Calculated properties

According to r²SCAN, PtNa<sub>4</sub>O<sub>4</sub> (space group I4/m) (remark: doubtful: a missing or small moment may come from starting with too little spin, or none) has a density of states N(E) averaged over approximately E<sub>F</sub> ± 0.4 eV of 0.718 states/eV per atom.
At the PW91 level, CdFeO2 (space group R-3m) shows a density of states N(E) averaged over approximately E<sub>F</sub> ± 0.4 eV of 0.609 states/eV per atom, an electron spin polarization in an energy window around E<sub>F</sub> of -93.84 % and a maximum spin magnetic moment on a single atom of 3.592 μB.
At the GGA-PBE level, a vanadium dopant on a Nb site in diniobium carbide (space group P-3m1) (sublattice concentration 1/18) shows a density of states N(E) averaged over approximately E<sub>F</sub> ± 0.4 eV of 0.518 states/eV per atom.
According to GGA-PBEsol, Nb<sub>4</sub>TiCN<sub>4</sub> (space group C2/m) has a density of states N(E) averaged over approximately E<sub>F</sub> ± 0.4 eV of 0.420 states/eV per atom.
According to r²SCAN, a neutral Al vacancy (site 3 of 5) in WMoAl10 (space group P312) (48-atom cell) has a density of states N(E) averaged over approximately E<sub>F</sub> ± 0.4 eV of 0.228 states/eV per atom.
At the GGA-PBE level, Ca<sub>5</sub>Ba (space group C2/m) shows a density of states N(E) averaged over approximately E<sub>F</sub> ± 0.4 eV of 1.304 states/eV per atom.
According to GGA-PBE, Ge substituting for Si in V6GaSi (space group Pm-3) (1 in 4) (remark: doubtful) has a density of states N(E) averaged over approximately E<sub>F</sub> ± 0.4 eV of 1.296 states/eV per atom, an electron spin polarization in an energy window around E<sub>F</sub> of -7.71 % and a net spin magnetisation per cell of 4.607 μB.
At the PBE+D3(BJ) level, an As dopant on a Sb site in Au<sub>5</sub>Sb (space group R32) (sublattice concentration 1/4) (remark: doubtful) shows a density of states N(E) averaged over approximately E<sub>F</sub> ± 0.4 eV of 0.313 states/eV per atom.
According to r²SCAN, a neutral B-on-Ru antisite defect (site 2 of 2) in Ru<sub>3</sub>OsB<sub>8</sub> (space group Amm2) (36-atom simulation cell) has a density of states N(E) averaged over approximately E<sub>F</sub> ± 0.4 eV of 0.212 states/eV per atom.
According to DFT-LDA, neutral interstitial Cu in copper (space group I4/mmm) (-0.8% biaxial strain in the (001) plane, 27-atom supercell) (remark: doubtful) has a density of states N(E) averaged over approximately E<sub>F</sub> ± 0.4 eV of 0.271 states/eV per atom.
According to r2SCAN+D3(BJ), a neutral Sb-on-Se antisite defect (site 2 of 4) in Bi<sub>3</sub>Sb<sub>3</sub>Se<sub>4</sub>S<sub>2</sub> (space group P3m1) (36-atom simulation cell) has a density of states N(E) averaged over approximately E<sub>F</sub> ± 0.4 eV of 0.182 states/eV per atom.
According to DFT-LDA, a Ge dopant on a Si site (site 1 of 8) in VNbTi<sub>2</sub>Si<sub>8</sub> (space group Pmm2) (doped with 12.5% germanium) has a density of states N(E) averaged over approximately E<sub>F</sub> ± 0.4 eV of 0.461 states/eV per atom.
According to optB88-vdW, a neutral Nb vacancy (site 2 of 2) in Nb2WMoSe8 (space group Pmm2) (24-atom cell) (remark: doubtful: the cells may differ in a second way, such as a distortion that only some of them made, so their differences needn't come from the stated change) has a density of states N(E) averaged over approximately E<sub>F</sub> ± 0.4 eV of 0.569 states/eV per atom.
At the rev-vdW-DF2 level, 1T-titanium diselenide (space group P-3m1) (with -3.6% equibiaxial strain applied parallel to (0001)) shows a density of states N(E) averaged over approximately E<sub>F</sub> ± 0.4 eV of 0.351 states/eV per atom.
At the r²SCAN level, a Cu dopant on an Ag site in Al<sub>3</sub>Ag (space group Cmmm) (sublattice concentration 1/8) shows a density of states N(E) averaged over approximately E<sub>F</sub> ± 0.4 eV of 0.342 states/eV per atom.
According to rev-vdW-DF2, Pt<sub>4</sub>SSe<sub>7</sub> (space group Pm) (remark: doubtful: it relaxed to a cell whose proportions differ from the given one's by over 8%) has a density of states N(E) averaged over approximately E<sub>F</sub> ± 0.4 eV of 0.284 states/eV per atom.
According to DFT-LDA, B2 LuMg has a density of states N(E) averaged over approximately E<sub>F</sub> ± 0.4 eV of 0.958 states/eV per atom.
At the GGA-PBE level, the neutral B interstitial in Sn<sub>3</sub>Pt<sub>2</sub> (space group P6<sub>3</sub>/mmc) (30-atom simulation cell) (remark: doubtful) shows a density of states N(E) averaged over approximately E<sub>F</sub> ± 0.4 eV of 0.336 states/eV per atom.
According to GGA-PBEsol, a neutral Ru-on-Al antisite in B2 RuAl (space group Pm-3m) (32-atom cell) has a density of states N(E) averaged over approximately E<sub>F</sub> ± 0.4 eV of 0.806 states/eV per atom.
According to GGA-PBEsol, a neutral Nb vacancy in NbZrHfN<sub>3</sub> (space group I4mm) (30-atom simulation cell) (remark: doubtful) has a density of states N(E) averaged over approximately E<sub>F</sub> ± 0.4 eV of 0.263 states/eV per atom.
According to GGA-PBE, a S dopant on a N site in Nb<sub>2</sub>CN (space group Imm2) (doped with 12.5% sulfur) has a density of states N(E) averaged over approximately E<sub>F</sub> ± 0.4 eV of 0.480 states/eV per atom.
At the GGA-PBE level, a neutral N vacancy in NbTiCN (space group P4/mmm) (32-atom simulation cell) shows a density of states N(E) averaged over approximately E<sub>F</sub> ± 0.4 eV of 0.400 states/eV per atom.
At the GGA-PBEsol level, Au<sub>6</sub>Pt<sub>6</sub>W<sub>3</sub>Mo (space group I4mm) shows a density of states N(E) averaged over approximately E<sub>F</sub> ± 0.4 eV of 1.456 states/eV per atom.
At the optB88-vdW level, a neutral Ni vacancy (6-fold site) in Ni<sub>5</sub>Zr (space group F-43m) (24-atom simulation cell) (remark: doubtful) shows a density of states N(E) averaged over approximately E<sub>F</sub> ± 0.4 eV of 1.100 states/eV per atom.